crystal	system	functional	remark	gain of s electrons in the atom's sphere (relative to the same atom without the defect)
melt-quenched amorphous InGaZnO$_4$ (quench rate 270 K/ps)	In atom (with a share of the trapped electrons; neighbours O at 2.22, 2.24 and 2.36 Å; nearest metal Ga at 3.05 Å; 2.69 Å from the defect) at interstitial H (charge -1; as a hydroxyl; nearest metals Zn at 2.5 Å, In at 2.5 Å, In at 2.7 Å, Zn at 2.7 Å and Zn at 2.8 Å)	DFT-r2SCAN	a learned potential made the glass; the structure isn't a minimum in HSE06; it may ionize in a larger cell; metals trap two of the electrons, and in HSE06 such forms are almost never as stable as charge +1; includes a lasting rearrangement of the glass	0.31